First-principles data

* WTiO$_4$ (#14), (001) slab, 5.0 Å thick: DFT (PBE) surface energy 0.84 J/m2
* SnSi2O6 (C2/c), (001) surface, 7.7 Å film: DFT (PBE) surface energy 1.75 J/m2
* AgInI$_4$ (#10): PBE+D3(BJ) lowest optical phonon at the zone centre (negative if imaginary) 36.20 cm⁻¹
* ordered Mg$_{0.5}$Cd$_{0.5}$Cl$_2$ (#12), freestanding sheet, 2-layer slab: r2SCAN meta-GGA ionization energy 8.28 eV
* NaLiTaNbO6 (C2), neutral O vacancy (site 3 of 3), 30-atom cell: DFT (PBE) mean outward shift of the defect site's first shell of neighbours 0.088 Å, largest shift of a host atom 0.237 Å
* VNbO$_4$ (#109), (110) slab, 4.7 Å thick: DFT (PBEsol) surface energy 1.06 J/m2
* epsilon-gallium(II) telluride, P$_{Te}$ (site 1 of 2), 1 of 16 replaced: PBEsol+D3 calculated gap between filled and empty levels 0.000 eV
* TiPBr, P$_{Ti}^{0}$ in a sheet, 36-atom simulation cell: HSE06 hybrid DFT (remark: doubtful) electron affinity 4.32 eV
* R8 elemental silicon, (11$\bar{2}$0) slab, H-capped slab of thickness 11.7 Å: r2SCAN meta-GGA calculated smallest direct gap 0.806 eV; vs measured: bulk Si (phase not stated): smallest direct gap 3.4 eV (4 K)
* HfZr2N3 (I4/mmm), (001) surface, 20.6 Å film: DFT (PBE) mean distance to the nearest neighbour 2.251 Å, distance between the film's outermost nuclei 18.37 Å, shortest distance between two atoms 2.177 Å
* K$_6$MnCl$_8$ (#225): DFT (PBEsol) shear modulus (Hill average) 9.73 GPa, Young's modulus (Hill average) 24.70 GPa, elastic constant C11 37.59 GPa, elastic constant C12 7.91 GPa, elastic constant C44 7.29 GPa, highest zone-centre vibration of the computed cell 200.8 cm⁻¹
* CoNi2Si6 (I4/mmm), (100) surface, 7.6 Å film: r2SCAN meta-GGA (remark: doubtful: it includes the strain energy of another functional's geometry) surface energy 1.61 J/m2